DFT results

When the (010) face of m-ZrO2 (thickness t = 5.2 Å) is calculated with PBEsol, the mean distance to the nearest neighbour is 1.977 Å, the distance between the film's outermost nuclei is 4.149 Å and the shortest distance between two atoms is 1.928 Å. When the C_i^{×} defect in rhombohedral Ta2BP (R-3m) (28-atom supercell, referenced to the pure elements) is calculated with PBEsol, the defect formation energy is 2.79 eV. When the (100) surface of NbMo (P2/m) (9.3 Å film) is calculated with PBE (remark: doubtful: it includes the strain energy of another functional's geometry), the surface energy is 2.74 J/m2. We ran SevenNet-l3i5 (machine-learned potential) on the (100) surface of rutile MoO2 (P42/mnm) (11.7 Å film) and found that its surface energy is 1.41 J/m2.